## HfCl$_3$F + HF → HfCl$_2$F$_2$ + HCl (gas-phase protonolysis)
transition-state theory with Eckart tunneling on CCSD(T)//ωB97X-D3(BJ) results
remark: the same calculation in ωB97M-V missed its lab check on rates; its basis overbinds saddles with such heavy atoms, so the barrier is probably too low
base-10 logarithm of the limiting high-pressure rate constant k$_∞$ in cm³ molecule⁻¹ s⁻¹ at 100 °C: -13.2
base-10 logarithm of the limiting high-pressure rate constant k$_∞$ in cm³ molecule⁻¹ s⁻¹ at 200 °C: -13.2
base-10 logarithm of the limiting high-pressure rate constant k$_∞$ in cm³ molecule⁻¹ s⁻¹ at 300 °C: -13.1
base-10 logarithm of the limiting high-pressure rate constant k$_∞$ in cm³ molecule⁻¹ s⁻¹ at 400 °C: -13.0

## the gas-phase oxidative addition Ir(Me-amd)(CO) + CH3OH → IrH(Me-amd)(CH3O)(CO), Me-amd: N,N'-dimethylacetamidinate
transition-state theory with Eckart tunneling on PW6B95-D3(BJ)//ωB97X-D3(BJ) results
remark: the same calculation in ωB97M-V missed its lab check on rates; overstated, as the saddle lies below the reactants; may be far slower at low pressure
base-10 logarithm of the limiting high-pressure rate constant k$_∞$ in cm³ molecule⁻¹ s⁻¹ at 100 °C: -10.3
base-10 logarithm of the limiting high-pressure rate constant k$_∞$ in cm³ molecule⁻¹ s⁻¹ at 200 °C: -11.2
base-10 logarithm of the limiting high-pressure rate constant k$_∞$ in cm³ molecule⁻¹ s⁻¹ at 300 °C: -11.9
base-10 logarithm of the limiting high-pressure rate constant k$_∞$ in cm³ molecule⁻¹ s⁻¹ at 400 °C: -12.3

## vapor-phase oxidative addition (OA) step RhCl3 + Cl2 → RhCl5
transition-state theory with Eckart tunneling on r2SCAN-D4//ωB97X-D3(BJ) results
remark: the same calculation in ωB97M-V missed its lab check on rates; a ground state's spin is unsure; part of the path wasn't followed, so the barrier may be higher; needs a change of spin, so may be far slower; another path, which needs no crossing of spins, may set the rate; may be far slower at low pressure
log10 of the high-pressure-limit rate constant (cm³ molecule⁻¹ s⁻¹) for the triplet pathway at 100 °C: -9.5
log10 of the high-pressure-limit rate constant (cm³ molecule⁻¹ s⁻¹) for the triplet pathway at 200 °C: -9.6
log10 of the high-pressure-limit rate constant (cm³ molecule⁻¹ s⁻¹) for the triplet pathway at 300 °C: -9.9
log10 of the high-pressure-limit rate constant (cm³ molecule⁻¹ s⁻¹) for the triplet pathway at 400 °C: -10.3

## ligand-exchange pathway from SiH$_2$I$_2$ + SiCl(CH$_3$)$_3$ to SiHClI$_2$ + SiH(CH$_3$)$_3$ in the gas phase
transition-state theory with Eckart tunneling on CCSD(T)//ωB97X-D3(BJ) results
remark: not checked against measurements; its basis overbinds saddles with such heavy atoms, so the barrier is probably too low
base-10 logarithm of the limiting high-pressure rate constant k$_∞$ in cm³ molecule⁻¹ s⁻¹ at 100 °C: -40.8
base-10 logarithm of the limiting high-pressure rate constant k$_∞$ in cm³ molecule⁻¹ s⁻¹ at 200 °C: -35.4
base-10 logarithm of the limiting high-pressure rate constant k$_∞$ in cm³ molecule⁻¹ s⁻¹ at 300 °C: -31.9
base-10 logarithm of the limiting high-pressure rate constant k$_∞$ in cm³ molecule⁻¹ s⁻¹ at 400 °C: -29.4

## MoOClI$_3$ + HI → MoOI$_4$ + HCl (gas-phase protonolysis)
transition-state theory with Eckart tunneling on ωB97M-V//ωB97X-D3(BJ) results
remark: this method missed its lab check on rates; part of the path wasn't followed, so the barrier may be higher
base-10 logarithm of the limiting high-pressure rate constant k$_∞$ in cm³ molecule⁻¹ s⁻¹ at 100 °C: -20.6
base-10 logarithm of the limiting high-pressure rate constant k$_∞$ in cm³ molecule⁻¹ s⁻¹ at 200 °C: -19.2
base-10 logarithm of the limiting high-pressure rate constant k$_∞$ in cm³ molecule⁻¹ s⁻¹ at 300 °C: -18.3
base-10 logarithm of the limiting high-pressure rate constant k$_∞$ in cm³ molecule⁻¹ s⁻¹ at 400 °C: -17.7

## gas-phase reaction MoH2Cp2 + SiF(OSiH3)3 → MoH2CpF + Si(OSiH3)3(cyclo[CHCHCHCHCH]), second reactant: a molecular model of a fluoride; surface modeled: silica
transition-state theory with Eckart tunneling on PBE0-D3(BJ)//ωB97X-D3(BJ) results
remark: not checked against measurements
base-10 logarithm of the limiting high-pressure rate constant k$_∞$ in cm³ molecule⁻¹ s⁻¹ at 100 °C: -45.0
base-10 logarithm of the limiting high-pressure rate constant k$_∞$ in cm³ molecule⁻¹ s⁻¹ at 200 °C: -39.1
base-10 logarithm of the limiting high-pressure rate constant k$_∞$ in cm³ molecule⁻¹ s⁻¹ at 300 °C: -35.2
base-10 logarithm of the limiting high-pressure rate constant k$_∞$ in cm³ molecule⁻¹ s⁻¹ at 400 °C: -32.5

## GeCl$_4$ + (CH$_3$)$_3$CNH$_2$ → GeCl$_3$NHC(CH$_3$)$_3$ + HCl (gas-phase protonolysis)
transition-state theory with Eckart tunneling on ωB97M-V//ωB97X-D3(BJ) results
remark: this method missed its lab check on rates
base-10 logarithm of the limiting high-pressure rate constant k$_∞$ in cm³ molecule⁻¹ s⁻¹ at 100 °C: -21.3
base-10 logarithm of the limiting high-pressure rate constant k$_∞$ in cm³ molecule⁻¹ s⁻¹ at 200 °C: -20.0
base-10 logarithm of the limiting high-pressure rate constant k$_∞$ in cm³ molecule⁻¹ s⁻¹ at 300 °C: -19.2
base-10 logarithm of the limiting high-pressure rate constant k$_∞$ in cm³ molecule⁻¹ s⁻¹ at 400 °C: -18.6

## gas-phase SiH$_2$Cl$_2$ activation by RuH$_2$(PF$_3$)$_3$ through oxidative addition to yield RuH$_2$(SiH$_2$Cl)Cl(PF$_3$)$_3$
transition-state theory with Eckart tunneling on ωB97M-V//ωB97X-D3(BJ) results
remark: this method missed its lab check on rates; overstated, as the saddle lies below the reactants; may be far slower at low pressure
base-10 logarithm of the limiting high-pressure rate constant k$_∞$ in cm³ molecule⁻¹ s⁻¹ at 100 °C: -12.9
base-10 logarithm of the limiting high-pressure rate constant k$_∞$ in cm³ molecule⁻¹ s⁻¹ at 200 °C: -13.6
base-10 logarithm of the limiting high-pressure rate constant k$_∞$ in cm³ molecule⁻¹ s⁻¹ at 300 °C: -14.1
base-10 logarithm of the limiting high-pressure rate constant k$_∞$ in cm³ molecule⁻¹ s⁻¹ at 400 °C: -14.4

## ligand-exchange pathway from BH(CH$_3$)$_2$ + SiH$_4$ to BH$_2$CH$_3$ + SiH$_3$CH$_3$ in the gas phase
transition-state theory with Eckart tunneling on r2SCAN-D4//ωB97X-D3(BJ) results
remark: not checked against measurements
base-10 logarithm of the limiting high-pressure rate constant k$_∞$ in cm³ molecule⁻¹ s⁻¹ at 100 °C: -26.6
base-10 logarithm of the limiting high-pressure rate constant k$_∞$ in cm³ molecule⁻¹ s⁻¹ at 200 °C: -23.9
base-10 logarithm of the limiting high-pressure rate constant k$_∞$ in cm³ molecule⁻¹ s⁻¹ at 300 °C: -22.1
base-10 logarithm of the limiting high-pressure rate constant k$_∞$ in cm³ molecule⁻¹ s⁻¹ at 400 °C: -20.9